Simulation summary

We ran r²SCAN molecular dynamics on one impact of a neutral 35 eV Ar atom on non-crystalline Al2O3 with F, in reconstructed form (incidence normal to the surface, impact site 0.1 Å from the uppermost Al atom, passing 0.84 Å from F sitting 1.3 Å above the top and 0.10 Å from Al sitting at the top, target at 0 K) (remark: not checked against measurements; one trajectory, not a mean; a learned potential made the glass) and found that its number of the slab's bonds left broken (between the atoms that remain, after relaxing) is 4 and its number of new bonds in the slab (between the atoms that remain, after relaxing) is 6.
We ran DFT-r2SCAN on Ga-P co-doped m-Hf0.5Zr0.5O2 (P21/c), 3.12 cat% Ga and 3.12 cat% P (stress-free, Hf15Zr15GaPO64 SQS supercell, one configuration) and found that its mean static permittivity (at fixed strain) is 19.0, its lowest principal static permittivity (at fixed strain) is 15.9, its middle principal static permittivity (at fixed strain) is 19.5 and its highest principal static permittivity (at fixed strain) is 21.5.
We ran r²SCAN ΔSCF on r²SCAN+rVV10 geometries on an N atom (in C4H12N2Ti; bonded to 2 C and Ti, and to W of the surface) of the adsorbed product of the step Ti(NMe2)3* → Ti(NMe2)2* + NMe2* (earlier: Ti(NMe2)4 dissociates at its bond to NMe2) on pristine W(110) (θ = 0.88 nm⁻²) (remark: not checked against measurements; the product may have lower forms) and found that its core-level N 1s binding-energy shift (relative to N bonded to 2 C and Ti in gaseous Ti(NMe2)4, after adding the adsorbate-free surface's work function) is 0.53 eV, its initial-state part of the N 1s shift (relative to N bonded to 2 C and Ti in gaseous Ti(NMe2)4, after adding the adsorbate-free surface's work function) is 2.58 eV and its final-state (screening) part of the N 1s shift (relative to N bonded to 2 C and Ti in gaseous Ti(NMe2)4, after adding the adsorbate-free surface's work function) is -2.05 eV.
We ran r²SCAN+rVV10 on 4H-SiC(000-1), with one H on each top C atom, after adsorbing 8.1 H per nm² (0.98 nm² cell) (remark: a rebuilt layer, which a real surface needn't reach; from a provisional projection; on the hexagonally stacked one of this polytype's two terraces) and found that its mean ICOHP of the intact back bonds to Si before the modification (surface C bonded to 1 H of the added atoms) is -7.23 eV and its mean ICOHP of the intact back bonds to Si after the modification (surface C bonded to 1 H of the added atoms) is -7.35 eV.
When the B–Si complex (B_Al–Si_Al) in aluminum nitride (AlN) (charge -1, C1 symmetry, local vibrational mode: the 2nd highest of 4, mainly a stretch of N-B, in a phonon gap) is calculated with DFT-r2SCAN (remark: its lab check passed, but had no case like this), the harmonic wavenumber is 605 cm-1.
We ran ωB97X-D3(BJ) on the transition state of the gas-phase protolysis MoCp2Cl2 + CH3OH → Mo(CH3O)Cp2Cl + HCl (on the S = 0 spin surface) and found that its magnitude of the imaginary frequency is 177 cm-1 and its total Hirshfeld charge on the first reactant's atoms is 0.07 e.
When a Zn atom (bonded to 5 O; 3.78 Å from the defect) (the higher in coupling of 2 such) at an O vacancy with one H 2.8 Å away (charge -1; as H on metal; the missing O was bonded to 2 In, 1 Ga and 1 Zn; the metals nearest to the vacant site are In at 1.5 Å, In at 2.1 Å, Zn at 2.2 Å, Ga at 2.2 Å and Ga at 3.4 Å) in amorphous In-Ga-Zn oxide (In:Ga:Zn = 3:1:2) is calculated with LAK on r²SCAN geometries (remark: such values missed their lab check; a learned potential made the glass; metals trap two of the electrons, and in HSE06 such forms are almost never as stable as charge +1), the quadrupole coupling C_Q of ⁶⁷Zn is -24.4 MHz.
When an O vacancy near the interface of amorphous La2O3 on amorphous HfO2 (4.9 Å into the amorphous La2O3 from interface 1, at a site bonded to 4 La) is calculated with DFT-r2SCAN (remark: one site in one model; the glass itself may hold the carrier; a lower electronic state wasn't relaxed; not converged with the cell's size; the same calculation in HSE06 missed its lab check), the transition level above valence band of amorphous La2O3 (+1/0) is 3.12 eV.
When MgCp2 adsorbed on bare Pd(111) (coverage 0.95 per nm², reacted: split into MgC5H5 (on Pd) and C5H5 (on Pd), 5 Mg-C bonds opened) is calculated with r²SCAN+rVV10, the net Bader charge on the adsorbate's original atoms is 0.80 e and the work function change on adsorption is -0.67 eV.
When Ba on Hf's site next to Ti on Hf's site in monoclinic HfO2 in P21/c (charge -2) is calculated with DFT-r2SCAN (remark: such values missed their lab check), the initial-state O 1s binding-energy shift from the perfect crystal (one atom 4.4 Å from the defect's centre) is -0.82 eV and the initial-state O 1s binding-energy shift from the perfect crystal (one atom 5.1 Å from the defect's centre) is -0.59 eV.
When Sc located at the Σ7 (321)[-111] symmetrical tilt grain boundary in body-centred cubic Mo (Mo substitutional site, 0.8 Å off the boundary plane, 1 solute/0.93 nm²) is calculated with DFT-r2SCAN (remark: this method missed its lab check), the segregation energy from a substitutional site in bulk Mo (negative if bound) is -0.12 eV.
We ran HSE06 on r²SCAN geometries on a Zn atom (bonded to 4 O; 3.13 Å from the defect) at interstitial H (charge +1; as a hydroxyl; nearest metals Zn at 2.4 Å, In at 2.5 Å, In at 2.6 Å, In at 2.7 Å and In at 3.0 Å) in amorphous indium gallium zinc oxide with an atomic ratio of In:Ga:Zn = 5:1:6 (remark: such values missed their lab check; a learned potential made the glass; the structure isn't a minimum in HSE06) and found that its quadrupole coupling C_Q of ⁶⁷Zn is 14.2 MHz.
When Co on the Zr site in monoclinic ZrO2 in P21/c (charge +1, spin 2, about C1 symmetry, nucleus: Zr with 7 O at 2.04 to 2.28 Å, 3.15 Å from the atom with the most spin) is calculated with DD-PBE0 on HSE06 geometries (remark: not checked against measurements; a lower, rearranged state exists; the ground state is unsure), the quadrupole coupling eQVzz/h of ⁹¹Zr is -27.0 MHz.
We ran PBEsol ΔSCF on r²SCAN+rVV10 geometries on a C atom (in C8H25HfN4; bonded to 3 H and N; C-N 1.46 Å; one of 2 alike) of reacted Hf(NMe2)4 (turned into C8H25HfN4 (with H from the slab, on O)) on dimer-reconstructed Si0.5Ge0.5(100) bearing OH on Si and H on Ge in all dimers, in an alternating left-right pattern along the row (θ = 0.82 nm⁻²) (remark: not checked against measurements; one random arrangement of the alloy; other products may be lower) and found that its core-level C 1s binding-energy shift (relative to C bonded to 3 H and N in gaseous Hf(NMe2)4, a mean over 8 such atoms) is -1.33 eV.
When Ni/ML-WSe2 (single adatom) at 3% biaxial tension is calculated with transition-state theory on PBEsol with r²SCAN+rVV10's prefactor (remark: the same calculation in r2SCAN+rVV10 missed its lab check on barriers; the adatom is metastable, as it's lower once it enters or rearranges the surface), the rate per path of hopping in the easiest direction (25 °C) is 0.00028 s⁻¹, the rate per path of hopping in the easiest direction (100 °C) is 0.52 s⁻¹, the rate per path of hopping in the easiest direction (250 °C) is 2800 s⁻¹ and the rate per path of hopping in the easiest direction (400 °C) is 320000 s⁻¹.
We ran DFT-r2SCAN on Ba,W-codoped polar orthorhombic ZrO2 (Pca2₁) with 3.12% Ba and 3.12% W on the cation sites (0 GPa, one Zr30BaWO64 quasirandom supercell, spatially uniform +P to −P switching, cross-plane oxygen motion through Pbcm) (remark: the same calculation in r2SCAN+rVV10 missed its lab check; real films switch at far lower fields) and found that its intrinsic coercive field from the path's steepest slope (forward) is 14.5 MV/cm and its intrinsic coercive field from the path's steepest slope (backward) is 13.8 MV/cm.
We ran LAK on r²SCAN geometries on an O atom (bonded to 3 In and 1 Zn at 2.06 to 2.21 Å) in amorphous In-Zn-O with In:Zn = 5:1 (quenched structure 5, no defects) (remark: such values missed their lab check; a learned potential made the glass) and found that its quadrupole coupling C_Q of ¹⁷O is 2.54 MHz.
When a surface Rh atom (bonded to 9 Rh, and to 2 C of the adsorbate; 0.1 Å above the adsorbate-free surface's top heavy atom) beside intact adsorbed HfCp(NMe2)3 on pristine Rh(111) (θ = 1.01 nm⁻²) is calculated with r²SCAN ΔSCF on r²SCAN+rVV10 geometries (remark: its lab check passed, but had no case like this; partly dissociated, with a bond stretched by over 18%), the core-level Rh 3d5/2 binding energy (from the Fermi level, calibrated to one measured line) is 307.24 eV, the core-level Rh 3d5/2 binding-energy shift (relative to the substrate's own line) is 0.02 eV, the initial-state part of the Rh 3d5/2 shift (relative to the substrate's own line) is -0.26 eV and the final-state (screening) part of the Rh 3d5/2 shift (relative to the substrate's own line) is 0.28 eV.
When one H2O molecule in amorphous Nb2O5 is calculated with rev-vdW-DF2 on r²SCAN+rVV10 geometries (remark: not checked against measurements; a learned potential made the glass; for the intact gas, which may also react with the glass; in some cells counted from a lower form of the glass), the solution energy at the lowest site (from the free gas, negative if bound, median over 5 cells) is -1.10 eV.
We ran LC-ωPBE-D3(BJ)/SMD//B3LYP-D4 on the aqueous cleavage of the Si-N bond of Si(NHSiH3)2(NH2)-NH2 (a cluster model of silicon nitride) by HO2⁻ (keeping its O-O bond) (3 further explicit waters, etchant at 1 mol/L, associative path) (remark: this method missed its lab check) and found that its Gibbs energy of the reactant complex relative to the separated reactants (25 °C) is 20.8 kJ/mol, its Gibbs energy of the first transition state relative to the separated reactants (Si-O forms, 25 °C) is 37.9 kJ/mol, its Gibbs energy of the first intermediate relative to the separated reactants (adduct, 25 °C) is 25.0 kJ/mol, its Gibbs energy of the second transition state relative to the separated reactants (H transfer, 25 °C) is 34.6 kJ/mol, its Gibbs energy of the second intermediate relative to the separated reactants (adduct, 25 °C) is 14.5 kJ/mol and its Gibbs energy of the third intermediate relative to the separated reactants (adduct, 25 °C) is 18.9 kJ/mol.
When an added C atom (bonded to 4 C at 1.66 to 1.73 Å; 2.0 Å into the 4H-SiC from the interface) at C on Si's site (charge 0; 2.0 Å into the 4H-SiC from the interface) in a stack of SiO2/4H-SiC(1-100) interface is calculated with r²SCAN ΔSCF on HSE06 geometries (remark: atoms' shifts narrowly missed their lab check; one small model of the interface), the core-level C 1s binding-energy shift (relative to the mean line inside the 4H-SiC without the defect) is 3.65 eV.
We ran transition-state theory on r²SCAN+rVV10 on Al adatom (single) on Al(111), top layer Al_3Pd in composition (remark: not checked against measurements; the added element's arrangement is assumed) and found that its rate per path of hopping in the easiest direction (25 °C) is 8700 s⁻¹, its rate per path of hopping in the easiest direction (100 °C) is 540000 s⁻¹, its rate per path of hopping in the easiest direction (250 °C) is 6.1e+07 s⁻¹ and its rate per path of hopping in the easiest direction (400 °C) is 8.3e+08 s⁻¹.
We ran ωB97X-D3(BJ) on gaseous ZrH(vinyl)3⁺ (doublet, rearranged, cation of: hydridotrivinylzirconium) and found that its zero-point energy is 3.658 eV.
We ran HSE06 on r²SCAN geometries on an O atom (bonded to 2 Ga and 1 Zn; 3.51 Å from the defect) at interstitial H (charge -1; as a hydroxyl; nearest metals Zn at 2.3 Å, Zn at 2.4 Å, Ga at 2.6 Å, Zn at 2.9 Å and Ga at 2.9 Å) in amorphous Ga-Zn oxide (Ga:Zn = 1:1) (remark: such values missed their lab check; a learned potential made the glass; metals trap two of the electrons; includes a lasting rearrangement of the glass) and found that its quadrupole coupling C_Q of ¹⁷O is 5.33 MHz.
We ran RPBE on a Ge dangling bond with mixed back-bonding (two Si, one Ge) near SiO2-covered relaxed Si0.5Ge0.5(001) (1.4 Å into the Si0.5Ge0.5 from interface 1, total charge 0, reaction: Ge-Cl + H2O → Ge-OH + HCl) (remark: one path at one site in one model; an end point may not be fully relaxed; the climb out of an intermediate well exceeds this barrier; more than one step, with one saddle converged; not checked against measurements) and found that its reverse barrier is 0.09 eV.
When an O atom (bonded to 3 Ga; 3.20 Å from the defect) at an O vacancy (charge +2; the missing O was bonded to 1 In and 2 Ga; nearest metals Ga at 2.2 Å, In at 2.3 Å, Ga at 2.7 Å, Ga at 2.9 Å and Ga at 3.3 Å) in amorphous In-Ga-O with In:Ga = 1:5 is calculated with DFT-r2SCAN (remark: such values missed their lab check; a learned potential made the glass), the quadrupole coupling C_Q of ¹⁷O is 5.53 MHz and the field-gradient asymmetry η is 0.34.
We ran transition-state theory on r²SCAN+rVV10 on the reaction Si-O + CH3OH → Si-OCH3 + H-O of one molecule with one Si-O bond in amorphous porous organosilicate (SiCOH) with a 2:3 molar ratio of methyl groups to silicon (Si27C18O45H54 structural model) (at a typical Si–O–Si linkage of 143°, breaking bond 1.61 Å, target Si bonded to 4 O, leaving O to 2 Si) (remark: not checked against measurements; the glass is a bond-switching model; may be several orders of magnitude too high; the highest of 2 saddles; rough, as the saddle's unstable mode wasn't resolved; no tunnelling or back reaction) and found that its log10 of the rate constant in s⁻¹ (once the molecule is beside the bond, 25 °C) is -18.1 and its log10 of the rate per bond in s⁻¹ (in equilibrium with the gas at 1 bar, 25 °C) is -18.2.
When the Te–vacancy complex (Te_As–V_Ga) in gallium arsenide (GaAs) (charge -1, spin 1/2, about Cs symmetry, nucleus: As with 3 Ga at 2.45 Å, with the most spin) is calculated with DD-PBE0 on HSE06 geometries (remark: sensitive to the k-mesh; the isotropic part lacks core polarization), the isotropic ⁷⁵As hyperfine coupling a is 275 MHz and the axial ⁷⁵As hyperfine coupling b (A∥ = a + 2b) is 126 MHz.
When Al(CH3)ClF(ads) → Al(CH3)F(ads) + Cl(ads) on Al-terminated D023-ZrAl3(110) is calculated with harmonic transition-state theory on optB88-vdW//rev-vdW-DF2 (remark: the same calculation in rev-vdW-DF2 missed its lab check on barriers), the log10 of the forward rate constant in s⁻¹ (200 °C) is 11.2, the log10 of the forward rate constant in s⁻¹ (300 °C) is 11.5, the log10 of the forward rate constant in s⁻¹ (400 °C) is 11.7, the log10 of the backward rate constant in s⁻¹ (300 °C, per site at unit coverages) is 11.8 and the log10 of the reaction probability per collision from the gas (300 °C) is 0.0.
When a free-standing GeO2(110) thin film (rutile, P42/mnm, 4 cation layers) (1 added O per 36 Å² on each face, bound as peroxide, 2×1 supercell) is calculated with r²SCAN+rVV10 (remark: not checked against measurements; the k-mesh can miss a band edge), the ionisation energy (mean of both faces) is 8.23 eV, the electron affinity (mean of both faces) is 6.13 eV and the calculated band gap (counting any surface states) is 2.09 eV.
We ran harmonic transition-state theory on rev-vdW-DF2 on the reaction Ru(acac)2(CO)2* → Ru(CH3C(O)CC(CH3)O)(acac)(CO)2* + H* on Al-terminated RuAl(100) precovered with 4.3 C2H5 per nm² (1.61 nm² cell, acac: acetylacetonate) (remark: this method missed its lab check on clean surfaces' barriers; may be too fast, as any rise to the separated fragments isn't counted) and found that its log10 of the forward rate constant in s⁻¹ (200 °C) is 9.9, its log10 of the forward rate constant in s⁻¹ (300 °C) is 10.5 and its log10 of the forward rate constant in s⁻¹ (400 °C) is 10.9.
We ran RPBE//rev-vdW-DF2 on the dissociation of adsorbed HCOOH to adsorbed HCO and OH on the Ru(0001) surface with CH3 preadsorbed at a coverage of 5.9 nm⁻² (cell cross-section 1.02 nm^2) (remark: any barrier to entering the layer is left out) and found that its energy of the transition state relative to the gas-phase reactant is 0.62 eV.